DFT results

monoclinic hafnium oxide (No. 14), (Ca_Hf–Li_i) defect complex, charge 0, spin 1/2, about C1 symmetry, nucleus: Hf with 7 O at 2.04 to 2.24 Å, 3.43 Å from the atom with the most spin by PBEsol on HSE06 geometries (remark: this charge is never the stable one; the isotropic part lacks core polarization) => isotropic ¹⁷⁷Hf hyperfine coupling a -8.44 MHz, axial ¹⁷⁷Hf hyperfine coupling b (A∥ = a + 2b) 0.27 MHz